First-principles data

Ti(NMe2)4 adsorbed on bare θ-TaN(0001), ending in Ta, undissociated, 1.12 molecules/nm² by r2SCAN+rVV10 (remark: the program warned about an electronic state; the surface is metastable, as it has a lower form; at best metastable, as a reacted form is lower in r2SCAN+rVV10) -> shortest interfacial N-Ta bond, adsorbate N to substrate Ta 2.27 Å, largest Δd(Ti-N) on adsorption 0.188 Å, largest Δd(C-N) on adsorption 0.021 Å, largest Δd(C-H) on adsorption 0.021 Å